Calculated properties

With rev-vdW-DF2, we obtain for Si2Cl6 adsorbed on Si-terminated Mo3Si(110) (remark: this method missed its lab check on binding energies) a Gibbs adsorption energy within the harmonic approximation at 200 °C and 10 Pa of 0.68 eV, a Gibbs adsorption energy within the harmonic approximation at 300 °C and 10 Pa of 0.94 eV and a Gibbs adsorption energy within the harmonic approximation at 400 °C and 10 Pa of 1.20 eV.
With r2SCAN+rVV10//rev-vdW-DF2, we obtain for H2O adsorbed on Si-terminated NiSi2(111) (remark: the same calculation in rev-vdW-DF2 missed its lab check on binding energies) a Gibbs adsorption energy within the harmonic approximation at 200 °C and 10 Pa of 0.70 eV, a Gibbs adsorption energy within the harmonic approximation at 300 °C and 10 Pa of 0.91 eV and a Gibbs adsorption energy within the harmonic approximation at 400 °C and 10 Pa of 1.11 eV.
Calculations on SiBr3I on the Si-terminated (021) facet of TiSi2 in the C49 structure (axis convention a < c < b) with rev-vdW-DF2 (remark: this method missed its lab check on binding energies) yield a Gibbs adsorption energy within the harmonic approximation at 200 °C and 10 Pa of 0.68 eV, a Gibbs adsorption energy within the harmonic approximation at 300 °C and 10 Pa of 0.93 eV and a Gibbs adsorption energy within the harmonic approximation at 400 °C and 10 Pa of 1.19 eV.
With optB88-vdW//rev-vdW-DF2, we obtain for (CH3)2NNH2/Rh(111) (remark: the same calculation in rev-vdW-DF2 missed its lab check on binding energies) a Gibbs adsorption energy within the harmonic approximation at 200 °C and 10 Pa of -0.34 eV, a Gibbs adsorption energy within the harmonic approximation at 300 °C and 10 Pa of -0.07 eV and a Gibbs adsorption energy within the harmonic approximation at 400 °C and 10 Pa of 0.20 eV.